{"formula": "ZnBr2", "sg": "I4_1/acd", "xc": "rev-vdW-DF2", "remark": "not checked against measurements", "ΔH_f(298 K) from Zn(s) and Br2(g, 1 bar), harmonic approximation [eV atom⁻¹]": -1.075}